Sc$_2$CoSn$_6$ (Cmmm, no. 65) was studied in r2SCAN, where its bulk elastic modulus equals 75 GPa.
Ba$_2$AlSiP (P2$_1$/m, no. 11) was studied in r2SCAN+rVV10, where its mean atomic volume equals 32.1 Å3/atom.
BaF₆Nb (R3̄m, #166) was studied in HSE06, where its calculated E$_g$ equals 2.26 eV.
Within r2SCAN+U, CuMn$_2$(PO$_4$)$_2$ (P$\bar{1}$, no. 2) is found to have an elastic modulus c$_{45}$ of -4.0 GPa, an elastic modulus c$_{46}$ of 2.2 GPa and an elastic modulus c$_{56}$ of -5.9 GPa.